DFT results

Task: estimate the transition-state theory on r2SCAN+rVV10 result for (cyclopentadienyl)tris(dimethylamido)hafnium adsorbed on a full inhibitor layer of 2,2,6,6-tetramethyl-3,5-heptanedione (enol) (bound by Hthd + OH* → C11H19O2* + H2O; 1.4 per nm²), less one molecule per cell, on amorphous SiO2 with 4.1 OH per nm² (1.45 nm² cell) (remark: not checked against measurements; one patch of a glass that a learned potential made; the slab has a lower form; with estimated vibrations).
Answer: Arrhenius activation energy of molecular desorption at 250 °C 0.93 eV, log10 of the pre-exponential factor for molecular desorption in s⁻¹ at 250 °C 19.1, log10[k_des,mol (s⁻¹)] at 150 °C 7.9, log10[k_des,mol (s⁻¹)] at 250 °C 10.1 and log10[k_des,mol (s⁻¹)] at 350 °C 11.5